dielectric-dependent r2SCAN hybrid on r2SCAN geometries gives As_Si at the vacancy-type Frank partial in Si (Fd-3m) (Burgers vector 1/3⟨111⟩, line along ⟨110⟩, fault plane (111), core structure: 5/7 ring, with every atom fourfold, one defect per 15.4 Å of line) (remark: the same calculation in r2SCAN missed its lab check) a binding energy to the dislocation (positive if they attract, charge +1) of 0.36 eV.
r2SCAN meta-GGA predicts that Ge-site In impurity at the 30-degree Shockley partial dislocation in Ge (Fd-3m) (Burgers vector 1/6⟨112⟩, line along ⟨110⟩, glide plane (111), core structure: glide set, with its core atoms paired along the line, one defect per 16.1 Å of line) (remark: this method missed its lab check in Si) has a binding energy to the dislocation (positive if they attract, charge -1) of 0.42 eV.